compound, system, method, remark, d(N–C) [Å], d(N–Hf) [Å], "height along the surface normal, measured from the adsorbate-free slab's topmost heavy atom [Å]"
fluorinated (-111) surface of monoclinic HfO2 with 18.3 F atoms per nm², "N atom (bonded to 2 C and Hf; one of 3 alike) of intact adsorbed Hf(NEtMe)4, θ = 0.76 nm⁻²", r2SCAN+rVV10, "the surface is metastable, as it has a lower form; a bond of the surface opens", 1.46, 2.01, 2.7